First-principles data

With HISS, we obtain for O-site C with added H close to the a-SiO$_{2}$/a-InGaZnO$_{4}$ interface (2.2 Å into the amorphous InGaZnO4 from interface 2) (remark: one site in one model; a metastable level in HSE06; the passivant doesn't stay bonded at the defect; includes a wider rearrangement of the stack; an unsure charge correction; the same calculation in HSE06 missed its lab check) an E$_{t}$ − E$_{v}$ (+4/+3), a-InGaZnO$_{4}$ of 2.14 eV.